crystal; space group; theory; result
wurtzite BAs; P63mc; r2SCAN; energy separation between the two highest valence bands 0.00 eV
orthorhombic TiPdCu; Pnma; r2SCAN; product of resistivity and electron mean free path along the least favourable axis 22.8 ×10⁻¹⁶ Ω m²
Ca2IrGa12; P4/mmm; r2SCAN; "closest Ga–Ga contact distance 2.44 Å; minimum Ir–Ga interatomic distance 2.54 Å; minimum Ca–Ga interatomic distance 3.15 Å"
monoclinic KCeVS4; P2_1/m; r2SCAN+rVV10; "V NQCC (absolute value) 3.78 MHz; max. NQR freq. (V) 0.768 MHz"
monoclinic Sc3Au2Ga4; C2/m; r2SCAN; "L* value 77; a* value 0.00; b* coordinate in CIELAB colour space 1; CIELAB chroma 1"
orthorhombic Cd2SiAs4; Pnma; r2SCAN; occupied As 4p band center relative to the valence band maximum -3.37 eV
trigonal HfTiCSe; P-3m1; r2SCAN; centroid of the occupied Se 4p PDOS (E_F = 0) -4.79 eV
triclinic C8H20Cu4N2O18P4; P-1; r2SCAN+rVV10; "d ln μ/d ln V of the magnetic moment μ 0.02; bulk modulus (K) 26.3 GPa"